DFT results

Formula, Space group, Theory, Result
tetragonal Ca2BeN2, I4/mmm, LAK, volume per atom 14.7 Å^3/atom
trigonal ordered Hf0.5Zr1.5SnN, P3m1, vdW-DF-cx, "near-Fermi-level density of states (DOS, window half-width ≈ 0.2 eV) 0.420 states/eV per atom"